Computed values

| Compound | System | Theory | Remark | Mean static electronic polarizability [Å³] |
|---|---|---|---|---|
| gaseous Ta(OH)3 | name: trihydroxotantalum | ωB97M-V without VV10//ωB97X-D3(BJ) | not checked against measurements | 10.4 |
| gaseous GaH | name: gallium monohydride | ωB97M-V without VV10//ωB97X-D3(BJ) | not checked against measurements | 6.00 |
| gaseous SiHFI | name: fluoroiodosilyl radical | ωB97M-V without VV10//ωB97X-D3(BJ) | not checked against measurements | 9.66 |
| gaseous AgF2 | name: silver difluoride | ωB97M-V without VV10//ωB97X-D3(BJ) | not checked against measurements | 5.20 |